Calculated properties

compound & symmetry & case & functional & ⟨d(B–Ge)⟩ (defect B, 4 neighbors, 64-site cell, 1 k-point) [Å] \\
\hline
diamond-cubic Ge & Fd-3m & B on Ge's site, at the measured lattice, charge -1, Td symmetry & HSE06 & 2.150 \\